Simulation summary

## MoSeS in R3m, temperature: 300, bands: hse06, carriers: holes, doping: 19
strained cells' levels (r2SCAN, without spin-orbit coupling) results
deformation potential E$_{def}$ of the valence band: 4.2 eV

## BaAlGeH in P3m1, no. 156, temperature: 300, bands: hse06, carriers: holes, doping: 19
strained cells' levels (r2SCAN, without spin-orbit coupling) results
deformation potential E$_{def}$ of the valence band: 2.6 eV

## paratellurite (tellurium dioxide), temperature: 300, bands: hse06, carriers: holes, doping: 19
strained cells' levels (r2SCAN, without spin-orbit coupling) results
deformation potential E$_{def}$ of the valence band: 1.0 eV

## Ga$_{2}$Al$_{4}$O$_{9}$ in C2/c, no. 15, temperature: 300, bands: hse06, carriers: holes, doping: 19
strained cells' levels (r2SCAN, without spin-orbit coupling) results
deformation potential E$_{def}$ of the valence band: 1.5 eV